Crystal  System  Functional  Minimum Ir–Ir bond length [Å]  Longest Ir–Ir bond [Å]  Surface–adsorbate Ir–As bond length [Å]
Ir(111), with a quarter layer of O in fcc hollows (2×2)  surface Ir atom (bonded to 9 Ir, and to As of the adsorbate; 1.2 Å below the adsorbate-free surface's top heavy atom) beside intact adsorbed AsH3, coverage 0.98 per nm²  r²SCAN+rVV10  2.73  2.75  2.38